Simulation summary

HISS predicts that N on O's site in amorphous InGaZnO4 (cooled at 3 K/ps) (at an O site originally bonded to Zn at 1.97 Å, In at 2.10 Å, In at 2.27 Å, In at 2.45 Å, Fermi level at the conduction band minimum, against ½N2 and ½O2) (remark: a learned potential made the glass; not checked against measurements, and a related check on crystals missed; a single hole may be bound too weakly; one site in one model) has a defect formation energy, q = 0 of 4.73 eV.
r²SCAN on r²SCAN+rVV10 geometries gives a C atom (in C10H12HfLaO3; bonded to H, 2 C and La; one of 10 alike) of the adsorbed product of the step Hf-O-H* + LaCp3 → Hf-O-La(C5H5)2* + CpH (earlier: HfCl4 binds at O-H and loses Cl as HCl, then H2O replaces the grafted group's Cl with OH, releasing HCl (three times)) on OH-terminated α-cristobalite SiO₂(101) bearing 4.9 single Si–OH groups per square nanometer (coverage = 0.61/nm2) (remark: the product may have lower forms) a ground-state partial charge on C from Bader analysis of -0.26 e and a spread of the C 1s initial-state shifts across like atoms (highest minus lowest) of 0.07 eV.